Q: What does r2SCAN give for Ag4Au5In [P4/mmm, #123]?
A: The mean Ag Bader volume is 16.0 Å^3, the mean Au Bader volume is 20.1 Å^3 and the mean In Bader volume is 16.1 Å^3.

Task: estimate the r2SCAN result for HfTiO4 [Cmmm].
Answer: mean Hf Bader volume 9.8 Å^3, mean Ti Bader volume 7.0 Å^3 and mean O Bader volume 13.0 Å^3

Task: estimate the r2SCAN+rVV10 result for Pb4SnSe5 [R-3m, #166].
Answer: mean Pb Bader volume 25.7 Å^3, mean Sn Bader volume 23.8 Å^3 and mean Se Bader volume 31.8 Å^3

Task: estimate the r2SCAN result for YPtAl3 [I4mm, #107].
Answer: mean Y Bader volume 16.4 Å^3, mean Pt Bader volume 36.8 Å^3 and mean Al Bader volume 14.0 Å^3

Q: What does r2SCAN give for Fe2Ni5Rh [Pbam]?
A: The mean Fe Bader volume is 10.1 Å^3, the mean Ni Bader volume is 11.1 Å^3 and the mean Rh Bader volume is 15.0 Å^3.

Task: estimate the r2SCAN result for Ca3ScIn12 [P4/mmm, #123].
Answer: mean Ca Bader volume 14.4 Å^3, mean Sc Bader volume 13.7 Å^3 and mean In Bader volume 28.4 Å^3

Task: estimate the r2SCAN result for L21 LuAu2In.
Answer: mean Lu Bader volume 14.0 Å^3, mean Au Bader volume 24.2 Å^3 and mean In Bader volume 18.4 Å^3

Task: estimate the r2SCAN result for WCrP2 [Pmc2_1, #26].
Answer: mean W Bader volume 13.8 Å^3, mean Cr Bader volume 9.6 Å^3 and mean P Bader volume 15.8 Å^3

Q: What does r2SCAN give for YSc3 [Cmcm]?
A: The mean Y Bader volume is 26.1 Å^3 and the mean Sc Bader volume is 25.7 Å^3.

Task: estimate the r2SCAN result for lithium nitride hydride (Li4NH) [I4_1/a, #88].
Answer: mean Li Bader volume 3.4 Å^3, mean N Bader volume 27.1 Å^3 and mean H Bader volume 16.6 Å^3

Q: What does r2SCAN+rVV10 give for C17H8AgF3N2O3S [P-1, #2]?
A: The mean F Bader volume is 14.8 Å^3.

Task: estimate the r2SCAN+rVV10 result for C10H12FeN6O2PdS4 [P-1, #2].
Answer: mean S Bader volume 25.9 Å^3

Q: What does r2SCAN give for TiSnBi [Fddd, #70]?
A: The mean Ti Bader volume is 12.7 Å^3, the mean Sn Bader volume is 27.9 Å^3 and the mean Bi Bader volume is 29.1 Å^3.

Task: estimate the r2SCAN+U result for Ni2Fe3V(PO4)6 [R3].
Answer: mean Ni Bader volume 10.2 Å^3, mean Fe Bader volume 7.4 Å^3, mean V Bader volume 6.3 Å^3, mean P Bader volume 2.8 Å^3 and mean O Bader volume 14.8 Å^3

Task: estimate the r2SCAN+rVV10 result for Cs4RbK3H8 [R-3m].
Answer: mean Cs Bader volume 40.6 Å^3, mean Rb Bader volume 31.1 Å^3, mean K Bader volume 24.8 Å^3 and mean H Bader volume 20.4 Å^3

Q: What does r2SCAN give for La2CoGa2 [C2/m, #12]?
A: The mean La Bader volume is 24.9 Å^3, the mean Co Bader volume is 17.6 Å^3 and the mean Ga Bader volume is 23.5 Å^3.

Q: What does r2SCAN give for Mn2Co2Ir2GaAl [P-4m2]?
A: The mean Mn Bader volume is 9.9 Å^3, the mean Co Bader volume is 12.5 Å^3, the mean Ir Bader volume is 21.8 Å^3, the mean Ga Bader volume is 11.2 Å^3 and the mean Al Bader volume is 5.1 Å^3.

Task: estimate the r2SCAN result for Sc10Si3As3 [P-62m, #189].
Answer: mean Sc Bader volume 12.9 Å^3, mean Si Bader volume 30.3 Å^3 and mean As Bader volume 29.3 Å^3

Task: estimate the r2SCAN result for BaSc2Si3O10 [P21/m].
Answer: mean Ba Bader volume 24.0 Å^3, mean Sc Bader volume 8.8 Å^3, mean Si Bader volume 2.8 Å^3 and mean O Bader volume 14.9 Å^3

Task: estimate the r2SCAN result for Fr2TlNbO4 [I-4, #82].
Answer: mean Fr Bader volume 39.9 Å^3, mean Tl Bader volume 31.2 Å^3, mean Nb Bader volume 12.1 Å^3 and mean O Bader volume 19.5 Å^3

Task: estimate the r2SCAN+rVV10 result for LaGeI [P-3m1, #164].
Answer: mean La Bader volume 23.8 Å^3, mean Ge Bader volume 24.5 Å^3 and mean I Bader volume 48.7 Å^3

Task: estimate the r2SCAN result for LiYb2InGe2 [Pnma, #62].
Answer: mean Li Bader volume 3.7 Å^3, mean Yb Bader volume 18.0 Å^3, mean In Bader volume 24.9 Å^3 and mean Ge Bader volume 32.4 Å^3

Q: What does r2SCAN+rVV10 give for La4GeBiTe2 [P2/m, #10]?
A: The mean La Bader volume is 24.7 Å^3, the mean Ge Bader volume is 39.1 Å^3, the mean Bi Bader volume is 44.6 Å^3 and the mean Te Bader volume is 44.1 Å^3.

Q: What does r2SCAN+rVV10 give for RbTl3Br4 [Cmmm, #65]?
A: The mean Rb Bader volume is 28.4 Å^3, the mean Tl Bader volume is 33.6 Å^3 and the mean Br Bader volume is 41.5 Å^3.

Q: What does r2SCAN give for LaCu4P2 [R-3m, #166]?
A: The mean La Bader volume is 21.2 Å^3, the mean Cu Bader volume is 12.0 Å^3 and the mean P Bader volume is 18.9 Å^3.

Q: What does r2SCAN give for Na3NpV2Se6 [C2/m]?
A: The mean Na Bader volume is 9.5 Å^3, the mean Np Bader volume is 20.1 Å^3, the mean V Bader volume is 11.6 Å^3 and the mean Se Bader volume is 33.6 Å^3.

Q: What does r2SCAN give for ScRuH3 [Cmc2_1, #36]?
A: The mean Sc Bader volume is 9.8 Å^3, the mean Ru Bader volume is 18.1 Å^3 and the mean H Bader volume is 5.1 Å^3.

Task: estimate the r2SCAN result for La2Pt6Si [P-3m1, #164].
Answer: mean La Bader volume 18.4 Å^3, mean Pt Bader volume 20.4 Å^3 and mean Si Bader volume 9.4 Å^3

Task: estimate the r2SCAN+rVV10 result for RbTlHg2Br6 [C2/c, #15].
Answer: mean Rb Bader volume 27.9 Å^3, mean Tl Bader volume 34.4 Å^3, mean Hg Bader volume 25.7 Å^3 and mean Br Bader volume 38.8 Å^3

Q: What does r2SCAN give for La11In9Al4 [Cmmm, #65]?
A: The mean La Bader volume is 26.0 Å^3, the mean In Bader volume is 34.7 Å^3 and the mean Al Bader volume is 25.0 Å^3.

Q: What does r2SCAN give for LaMg3As3 [Pnma]?
A: The mean La Bader volume is 23.3 Å^3, the mean Mg Bader volume is 6.9 Å^3 and the mean As Bader volume is 41.6 Å^3.

Task: estimate the r2SCAN+U+rVV10 result for LiFe2Br8 [P-1, #2].
Answer: mean Li Bader volume 4.0 Å^3, mean Fe Bader volume 12.3 Å^3 and mean Br Bader volume 37.9 Å^3